Computed values

When BaSrCuTe3 (No. 63) is calculated with hybrid DFT (HSE06), the calculated bandgap energy is 0.00 eV. When K2Au3 (Immm) is calculated with DFT (r2SCAN), the reflectance at a wavelength of 450 nm is 47 %, the reflectance at a wavelength of 550 nm is 48 %, the reflectance at a wavelength of 633 nm is 41 % and the reflectance at a wavelength of 650 nm is 39 %. We ran DFT (r2SCAN) on Na2PbPuF8 (No. 47) and found that its effective valence band density of states (300 K) is 2.1e+20 per cm³, its valence-band separation Ev1 − Ev2 within the VBM spin channel is 0.50 eV and its absolute energy difference between the majority- and minority-spin VBMs is 0.01 eV. We ran DFT (r2SCAN) on La4Al2O9 (No. 14) and found that its dNN(Al–O) is 1.74 angstrom and its dNN(La–O) is 2.33 angstrom. We ran DFT (r2SCAN) on CaBi3O(PO4)3 (P21/m) and found that its calculated bandgap energy is 2.47 eV. We ran DFT (r2SCAN) on V2Fe2Co (No. 63) and found that its mean atoms-in-molecules (AIM) charge on V is 0.86 e, its mean atoms-in-molecules (AIM) charge on Fe is -0.49 e and its mean atoms-in-molecules (AIM) charge on Co is -0.76 e. We ran r2SCAN+rVV10 on KBi2Cl8 (Cmmm) and found that its average volume per atom is 27.5 A^3/atom. We ran r2SCAN+rVV10 on BaCdOTe (No. 186) and found that its energy above hull (E_hull) is 0.0 meV per atom, its crystal binding energy relative to isolated atoms is 3.98 eV per atom, its mass density is 5.87 g/cm3 and its SOC-corrected formation energy is -1.752 eV per atom. We ran DFT (r2SCAN) on Ag5Zn3 (No. 123) (remark: metallic, and in good metals electrons carry most of the heat) and found that its Pugh's ratio B/G is 4.89, its longitudinal speed of sound is 3.74 km s⁻¹, its transverse wave speed cT is 1.50 km s⁻¹, its mean sound speed is 1.70 km s⁻¹, its Debye characteristic temperature is 201 K and its glass limit of κ_lat is 0.59 W m-1 K-1. We ran DFT (r2SCAN) on K2Be(C2O4)2 (No. 62) and found that its formation energy is -1.70 eV per atom. When Fr2InGaCl6 (Fm-3m) is calculated with r2SCAN+rVV10, the mean atoms-in-molecules (AIM) charge on Fr is 0.89 e, the mean atoms-in-molecules (AIM) charge on In is 1.70 e, the mean atoms-in-molecules (AIM) charge on Ga is 0.81 e and the mean atoms-in-molecules (AIM) charge on Cl is -0.72 e. We ran r2SCAN+U+rVV10 shifted to the HSE06 gap on VICl (No. 12) and found that its optical absorption edge at 1 μm⁻¹ (direct transitions only) is 3.87 eV, its calculated onset energy in excess of the band gap Eg is 0.14 eV, its optical absorption edge at 10 μm⁻¹ (direct transitions only) is 4.27 eV, its 589 nm absorption coefficient due to k-conserving transitions is 0.00 per μm and its ideal solar cell efficiency for a 0.5 μm thick absorber with direct absorption only is 0.2 %. When YOsPO (No. 129) is calculated with DFT (r2SCAN), the average volume per atom is 15.7 A^3/atom. We ran r2SCAN shifted to the HSE06 gap on La6Ge2RuS14 (P3) and found that its long-wavelength limit of the optical refractive index n∞ is 2.57, its high-frequency relative permittivity is 6.62, its refractive index at a wavelength of 589 nm is 2.77, its Δn (long-wavelength limit) is 0.056, its birefringence at 589 nm is 0.093 and its optical absorption edge at 1 μm⁻¹ (direct transitions only) is 2.25 eV. When AgSb2O6 (No. 12) is calculated with r2SCAN shifted to the HSE06 gap, the b-axis refractive index at 589 nm is 2.80, the 589 nm refractive index for polarization 40° off the c-axis is 3.39 and the RI at 589 nm (vibration direction 46° from a) is 6.58. We ran DFT (r2SCAN) on BaHfWN4 (No. 11) and found that its Ba 5p orbital occupancy per atom is 6.0, its Ba 5p-band center vs. VBM (occupied states) is -11.94 eV, its Hf 5d orbital occupancy per atom is 2.0, its Hf 5d-band center vs. VBM (occupied states) is -3.01 eV, its W 5d orbital occupancy per atom is 3.6 and its W 5d-band center vs. VBM (occupied states) is -3.77 eV. We ran r2SCAN+rVV10 shifted to the HSE06 gap on Ba2PF (P3m1) and found that its long-wavelength limit of the optical refractive index n∞ is 2.41, its high-frequency relative permittivity is 5.81, its refractive index at a wavelength of 589 nm is 3.02, its Δn (long-wavelength limit) is 0.005, its birefringence at 589 nm is 0.154 and its optical absorption edge at 1 μm⁻¹ (direct transitions only) is 1.93 eV. We ran r2SCAN+rVV10 on La6AsS5 (No. 12) and found that its reflectance at a wavelength of 450 nm is 22 %, its reflectance at a wavelength of 550 nm is 10 %, its reflectance at a wavelength of 633 nm is 32 % and its reflectance at a wavelength of 650 nm is 40 %. When TaSeS (No. 160) is calculated with r2SCAN+rVV10, the perceptual lightness L* is 61, the CIELAB a* is 1, the CIELAB yellow-blue coordinate b* is -3 and the CIELAB chroma C* is 3. When Na2BeBr4 (No. 62) is calculated with hybrid DFT (HSE06), the calculated min. direct gap is 5.92 eV and the calculated E_gap with SO coupling is 5.85 eV. We ran r2SCAN shifted to the HSE06 gap on Al2PuCmO6 (No. 8) and found that its optical absorption edge at 1 μm⁻¹ (direct transitions only) is 3.16 eV, its calculated onset energy in excess of the band gap Eg is 0.06 eV, its optical absorption edge at 10 μm⁻¹ (direct transitions only) is 3.27 eV, its 589 nm absorption coefficient due to k-conserving transitions is 0.00 per μm and its ideal solar cell efficiency for a 0.5 μm thick absorber with direct absorption only is 2.7 %. We ran DFT (r2SCAN) on Ba2Ag4ZnIn3 (No. 115) and found that its maximum ρλ over the transport axes is 22.3 ×10⁻¹⁶ Ω m². When In3Se (No. 65) is calculated with r2SCAN+rVV10, the formation energy is -0.25 eV per atom. We ran DFT (r2SCAN) on TiV2Co9 (No. 123) and found that its position of the reflectivity dip is 480 nm and its reflectivity at the dip wavelength is 62 %.